With GGA-PBE, we obtain for orthorhombic CdZnSnO4 (No. 51) a conduction-band effective mass of 0.15 m₀. With GGA-PBE, we obtain for orthorhombic Ta2O5 (No. 59) (-1.5% biaxial strain in the (100) plane, other dimensions held) a conduction-band effective mass of 0.42 m₀.